Calculated properties

Crystal, Space group, System, Method, Remark, Result
ordered InSe0.5S0.5, P-3m1, -, PET-OMat-S+D3(BJ) (machine-learned potential), -, lowest optical phonon at the zone centre (negative if imaginary) 19.00 cm⁻¹
GaB2As3, P3m1, "H(i)^0, supercell size: 24 atoms, reference: pure elements", optB88-vdW, doubtful: it includes the strain energy of another functional's geometry, formation energy 1.35 eV
B2 cobalt aluminide, -, "Sn(Al), 1/16 substitution", DFT-PBEsol, -, lattice constant a 2.842 Å; mean distance from the doped site to its 8 nearest neighbours 2.504 Å; change in volume per atom 2.083 %
Rb3Ag2AuC6N6, P-1, -, revPBE, -, mean electron effective mass 1.02 m_e
Mg2HfZrO6 (magnesium hafnium zirconium oxide), R3, -, DFT-PBE, -, formation energy -3.16 eV/atom
TiIn, P4/mmm, "(110) surface, 8.4 Å film", DFT-PBEsol, -, mean distance to the nearest neighbour 2.886 Å; distance between the film's outermost nuclei 6.577 Å; shortest distance between two atoms 2.848 Å
silver bifluoride (AgHF2), R-3m, "(10-10) face, 5.6 Å slab", DFT-PBE, -, ionization energy 6.45 eV
MnWSi2 (manganese tungsten silicide), Amm2, "(010) face, 6.0 Å slab", DFT-PBEsol, doubtful, calculated band gap 0.00 eV